Simulation summary

compound & case & method & remark & result \\
\hline
reaction in which HF, acting with the H$_{3}$O⁺ cation, splits the Sc–O bond of Sc(OH)$_{2}$(H$_{2}$O)–OSi(OH)$_{3}$ (a cluster model of scandium silicate) in water & 3 extra explicit H2O, [preassociated etchant] = 1 M, via initial coordination of the entering group to the metal & B3LYP-D4/C-PCM & this method missed its lab check; the metal has fewer neighbors than in many solids, so may react far more easily than its film; the metal may hold too few waters; ωB97M-V's barriers on metals are below measured ones; forms with a further bridge, which can be much lower, were left out & rise in G at 25 °C evaluated between the same two points as the ωB97M-V barrier 57.2 kJ/mol \\
non-crystalline SiO$_{2}$ with free OH at an areal density of 1.4 nm⁻² & etch step (*O)SiF3 + HF(g) + NH3(g) → *OH + NH3(g) + SiF4(g) (HF breaking the last Si-O back bond, with NH3 as the proton's relay; once the site has reacted with 2 HF), reaction site: Si, initial bonds to F: 1.56, 1.57 and 1.58 Å, to O: 1.59 Å, bond broken: 1.59 Å, cell area: 1.45 nm² & HSE06-D3(BJ)//r2SCAN+rVV10 with a ωB97M-V cluster correction & r2SCAN+rVV10 missed its lab check on barriers; a barrierless path may exist; a higher saddle may lie on the way; one patch of a glass that a learned potential made; one site of one small amorphous model; the saddle covers only a later part of the step; the surface is metastable, as it has a lower form & E$_{act}$ (measured from the beginning of the reaction pathway) 0.47 eV; energy of the transition state with respect to the infinitely separated reactants -1.00 eV; largest forward energy span between any two states of the reaction profile, including desorption 1.56 eV \\
Mo(CH$_{2}$CHCHCH$_{2}$)$_{3}$* → Mo(CH$_{2}$CHCHCH$_{2}$)$_{2}$(CH$_{2}$CHCHCH)* + H* on Mo(110) precovered with 9.1 NH/nm² & simulation cell of 1.75 nm² in the surface plane & harmonic transition-state theory on rev-vdW-DF2 & this method missed its lab check on clean surfaces' barriers; an adsorbed state may be short-lived; the layer has a lower arrangement that the search missed; the barrier may be too low, as DFT didn't follow the whole path; may be too fast, as any rise to the separated fragments isn't counted & log10 k$_{f}$(200 °C) in s⁻¹ 4.0; log10 k$_{f}$(300 °C) in s⁻¹ 5.6; log10 k$_{f}$(400 °C) in s⁻¹ 6.7 \\
MoO$_{2}$Cl$_{2}$ on Si-terminated tetragonal MoSi$_{2}$(112) in the presence of preadsorbed hydrogen (7.3 × 10¹⁴ atoms/cm²) & simulation cell of 1.24 nm² in the surface plane & rev-vdW-DF2 & the surface itself rearranges; the layer rearranges into a higher form than its reference, and a lower one may exist; an adsorbed state may be short-lived; it may split as it lands & shortest adsorbate-surface Mo-Mo bond length 3.18 Å; shortest Cl–Si bond length between adsorbate and surface 2.21 Å; shortest O–Mo bond length between adsorbate and surface 2.19 Å; length of the longest Mo-Cl bond within the adsorbed species 2.64 Å \\
non-crystalline Al$_{2}$O$_{3}$ layer over a non-crystalline In$_{3}$GaZn$_{2}$O$_{8}$ underlayer & In atom (bonded to 5 O at 2.20 to 2.46 Å and 1 Al at 2.89 Å; 1.8 Å from the defect's centre; 1.0 Å into the amorphous In3GaZn2O8 from the interface) at an O vacancy (charge 0; 0.6 Å into the amorphous In3GaZn2O8 from the interface) in a stack & PBEsol ΔSCF on HSE06 geometries & atoms' shifts narrowly missed their lab check; one small model of the interface & In 3d core-level shift relative to the same atom in the defect-free structure -0.43 eV; In 3d initial-state shift referenced to the same atom without the defect 0.06 eV; final-state relaxation contribution to the In 3d BE shift vs. the same atom with no defect -0.49 eV \\
amorphous gallium zinc oxide with an atomic Ga:Zn ratio of 1:2 & Ga atom (bonded to 4 O; 3.35 Å from the defect) at interstitial H (charge -1; as H on metal; nearest metals Zn at 1.7 Å, Ga at 1.7 Å, Ga at 2.7 Å, Zn at 2.8 Å and Zn at 3.1 Å) & LAK on r2SCAN geometries & such values missed their lab check; a learned potential made the glass; usually not the lowest form at this charge & NQCC C_Q for Ga-71 -16.0 MHz \\
bare CoSi2(111), ending in a Si-Co-Si trilayer & Cl atom (bonded to Si and Co of the surface; one of 2 alike) of reacted SnCl4 (split into Cl2Sn (on Co and Si) and 2 × Cl (on Co and Si)), coverage 0.91 per nm² & r2SCAN ΔSCF on r2SCAN+rVV10 geometries & not checked against measurements; other products may be lower & Cl 2p3/2 binding energy shift relative to Cl bonded to Sn in gas-phase SnCl$_{4}$ (work function of the adsorbate-free surface added) -2.13 eV; Cl 2p3/2 BE shift, initial-state part (adsorbate-free surface WF added, reference: Cl bonded to Sn in gas-phase SnCl$_{4}$) 0.65 eV; Cl 2p3/2 BE shift due to final-state effects, referenced to Cl bound to Sn in SnCl$_{4}$ vapor (WF of the adsorbate-free surface added to the BE) -2.78 eV \\
a-Si$_{2}$N$_{2}$O whose surface holds 1.7 NH$_{2}$, 3.4 OH and 3.4 NH per nm² & O atom (bonded to Si of the surface) of reacted O2 (split into O (on N) and O (on Si)), surface concentration Γ = 0.85 nm⁻² & r2SCAN ΔSCF on r2SCAN+rVV10 geometries & its lab check passed, but had no case like this; one small patch, and a learned potential made the glass; the surface is metastable, as it has a lower form; other products may be lower & O 1s initial-state shift vs. the substrate line -0.24 eV \\
(010)-oriented monoclinic HfO$_{2}$ between two (001)-oriented TiN electrodes & Ti atom (bonded to 4 N at 2.02 to 2.10 Å and 1 O at 2.35 Å; 2.2 Å from the defect's centre; in the electrode's outer plane) at an N vacancy (in the electrode's outer plane) in a stack & r2SCAN ΔSCF & atoms' shifts narrowly missed their lab check; one small model of the interface; the stack has a lower, rebuilt form & Ti 2p core-level shift relative to the same atom in the defect-free structure -0.28 eV \\
wurtzite gallium nitride & B atom occupying a Ga lattice site (BGa) & r2SCAN & - & d$_{NN}$(B–N) at q = +1 1.53 Å; off-center distance of the B dopant, charge state +1 0.51 Å \\
adsorbate-free Nb(110) & etch step CH3F(g) → CH3 (on 3 Nb) + F (on 3 Nb) (CH3F breaking its C-F bond), lateral cell area of 1.23 nm² & r2SCAN+rVV10 & - & interatomic F-C distance in the activated complex (bond cleaved by the reaction) 1.74 Å; lower bound on the magnitude of the transition-state imaginary frequency 862 cm^-1 \\
nonpolar orthorhombic Pbcn HfO$_{2}$ co-doped with 6.25% Y on the cation sublattice and 3.12% H on the anion sublattice & zero stress, one Hf$_{30}$Y$_{2}$O$_{62}$H$_{2}$ special quasirandom structure (SQS) & PBEsol & not checked against measurements & energy relative to the polar orthorhombic Pca2_1 phase 80.2 meV per formula unit \\